Calculated properties

formula; symmetry; case; method; result
PbGe2S2Se; Cmc21; keeping the PbSn2S2Se lattice; HSE06; wavenumber of the lowest-lying optical phonon at the Brillouin zone centre (negative if imaginary) 29.90 1/cm
BiLaNa2TeS3; Pm; +1% [001] uniaxial strain, lateral dimensions fixed; PBEsol; "wavenumber of the lowest-lying optical phonon at the Brillouin zone centre (negative if imaginary) 49.31 1/cm; mean high-frequency relative permittivity 7.612; static refractive index n(0) averaged over directions 2.759"